Compound	Space group	Case	Functional	Remark	Result
adsorbed SOCl₂ on unpassivated Si(100) with a p(2×2) buckled-dimer reconstruction	-	adsorbed without dissociation, 0.85/nm²	r2SCAN+rVV10	this method missed its lab check; at best metastable, as a reacted form is lower in r2SCAN+rVV10; a bond of the surface opens	E_ads (negative for stable adsorption) -2.63 eV
Ti-doped polar orthorhombic ZrO₂ (Pca2₁) with Ti on 6.25% of cation sites	-	film orientation (111), +3% biaxial strain, Zr₃₀Ti₂O₆₄ simulation cell, one quasi-random structure	r2SCAN+rVV10	the polar phase is strongly distorted	mean Z* of Ti 5.36 e; mean Z* of Zr 5.40 e; mean Z* of O -2.70 e
22° (10 9̄ 1̄ 7)/(5 1̄1 6 7) asymmetric GB in hcp Ru	-	-	PBEsol	not checked against measurements	grain-boundary energy γGB 2.15 J/m^2
4H-SiC	-	Mn on the Si site, 4H polytype, quasi-cubic Si site, q = -2, spin moment 5 μB	PBEsol	-	Mn–C distance to the 4 nearest C neighbors 2.02 angstrom; harmonic manganese–carbon stretch constant for the 4 closest carbon atoms 8.2 eV/Å²
a shorted capacitor of tetragonal (P4mm) BaTiO3 (001) between Pd(001) electrodes	-	17 cation planes thick, ending in TiO2, fcc Pd strained to fit the film, abrupt single-domain model, at the interface that the polarization points away from	r2SCAN+rVV10	not checked against measurements	height of the first electrode layer above the film's outermost cations 2.20 angstrom; out-of-plane buckling of the electrode's atomic layer adjacent to the film 0.00 angstrom; net charge of the nearer electrode half by Bader partitioning, normalised to interface area 0.68 e/nm²; mean Bader charge q_Bader of the film's outermost O -1.18 e; max. height of film O above the film's terminating cation layer 0.07 angstrom
antipolar Pbca phase of HfO₂ with Sr substituted on 3.12% of the cation sites and 1.56% of the O sites vacant for charge compensation	-	εxx = εyy = -1% referred to the polar phase's (001) plane, this phase's own lowest-energy orientation, one SQS realization, Hf₃₁SrO₆₃	r²SCAN	not checked against measurements	energy relative to the polar o-phase (Pca2_1) film -21.9 meV per formula unit
β-Ga2O3	C2/m	N on O's site, charge 0, spin 1/2, on the O site with 3 Ga at a mean 1.87 Å, about Cs symmetry, nucleus: Ga with 3 O at 1.84 to 1.87 Å and 1 N at 1.88 Å, 1.88 Å from the atom with the most spin, mean of 2 alike	DD-PBE0 on HSE06 geometries	the isotropic part lacks core polarization	isotropic hf interaction constant a of ⁶⁹Ga -126 MHz; b(⁶⁹Ga) (axial hf term, A∥ = a + 2b) 3.05 MHz
reaction TiCl4* + SiH3* → TiCl3* + SiH3Cl* on Si-terminated C49-TiSi2(021) (axes a < c < b)	-	-	r2SCAN+rVV10//rev-vdW-DF2	this method puts whole depositions too far uphill; the surface itself rearranges	reaction energy at infinite separation of the adsorbed species -0.11 eV